{"compound": "a-Si3N4 with 4.3 NH2/nm² and 4.3 NH/nm²", "system": "HfCl4 adsorbed on a full inhibitor layer of acetic acid (bound by AcOH + NH2* → C2H3O2* + NH3; 4.3 per nm²), less one molecule per cell,, 1.16 nm² supercell, gas pressure 10 Pa", "method": "transition-state theory on optB88-vdW//r²SCAN+rVV10", "remark": "not checked against measurements; one patch of a glass that a learned potential made; the slab has a lower form; with estimated vibrations", "log10(equilibrium coverage) of the molecularly adsorbed species at 250 °C, as a fraction of sites and with reactions neglected": 0.0}
{"compound": "bare W(110) slab", "system": "SiH3(NSi2H6) adsorbed, 1.13 nm² supercell, gas pressure 10 Pa", "method": "transition-state theory on r²SCAN+rVV10", "log10(equilibrium coverage) of the molecularly adsorbed species at 250 °C, as a fraction of sites and with reactions neglected": 0.0}
{"compound": "amorphous HfO2 with 6.7 OH/nm²", "system": "HfCl4 adsorbed on a full inhibitor layer of pyrrole (bound by pyrrole + OH* → C4H4N* + H2O; 3.3 per nm²), 1.19 nm² supercell, gas pressure 10 Pa", "method": "transition-state theory on optB88-vdW//r²SCAN+rVV10", "remark": "not checked against measurements; one patch of a glass that a learned potential made; with estimated vibrations", "log10(equilibrium coverage) of the molecularly adsorbed species at 250 °C, as a fraction of sites and with reactions neglected": -4.5}
{"compound": "amorphous SiO2 with 4.1 OH/nm²", "system": "bis(ethylcyclopentadienyl)ruthenium adsorbed on a full inhibitor layer of trimethoxy(propyl)silane (bound by Si(nPr)(OMe)3 + H* → SiC5H13O2* + CH4O; 2.8 per nm²), 1.45 nm² supercell, gas pressure 10 Pa", "method": "transition-state theory on HSE06-D3(BJ)//r²SCAN+rVV10", "remark": "not checked against measurements; one patch of a glass that a learned potential made; the slab has a lower form; with estimated vibrations", "log10(equilibrium coverage) of the molecularly adsorbed species at 250 °C, as a fraction of sites and with reactions neglected": -8.9}
{"compound": "Ru(0001), with a full layer of H in fcc hollows", "system": "butanethiol adsorbed, 1.01 nm² cell, gas at 10 Pa", "method": "transition-state theory on optB88-vdW//r²SCAN+rVV10", "remark": "not checked against measurements", "log10(equilibrium coverage) of the molecularly adsorbed species at 250 °C, as a fraction of sites and with reactions neglected": -6.8}
{"compound": "amorphous Al2O3 with 7.2 OH/nm²", "system": "trimethylgallium adsorbed on a full inhibitor layer of (dimethylamino)trimethylsilane (bound by SiMe3(NMe2) + H* → SiC3H9* + C2H7N; 2.7 per nm²), less one molecule per cell,, 1.11 nm² supercell, gas pressure 10 Pa", "method": "transition-state theory on ωB97M-V//r²SCAN+rVV10", "remark": "not checked against measurements; one patch of a glass that a learned potential made; the slab has a lower form; with estimated vibrations", "log10(equilibrium coverage) of the molecularly adsorbed species at 250 °C, as a fraction of sites and with reactions neglected": -3.1}
{"compound": "bare Cu(111) slab", "system": "tetrakis(dimethylamido)hafnium adsorbed on a full inhibitor layer of acetylacetone (enol) (bound by Hacac → C5H7O2* + ½ H2; 2.7 per nm²), less one molecule per cell,, 1.48 nm² supercell, gas pressure 10 Pa", "method": "transition-state theory on optB88-vdW//r²SCAN+rVV10", "remark": "not checked against measurements; the inhibitors move aside, over an unknown barrier; with estimated vibrations", "log10(equilibrium coverage) of the molecularly adsorbed species at 250 °C, as a fraction of sites and with reactions neglected": -7.7}